Computed values

Crystal & Space group & Method & Minimum plasma frequency over polarization directions [eV] & Second-highest principal plasma energy divided by the highest & Flat-surface solar absorptance [%] & T_vis (daylight, 10 nm thick film) [%] & −ε′/ε″ (633 nm) & Reflectance R at λ = 633 nm [%] \\
\hline
YSc2ON2 & P3m1 & r2SCAN & 3.24 & 1 & 42 & 92 & 1.85 & 62 \\
Ca₂Sc₆S₉ & No. 162 & r²SCAN+rVV10 & 1.31 & 1 & 58 & 87 & 0.36 & 25 \\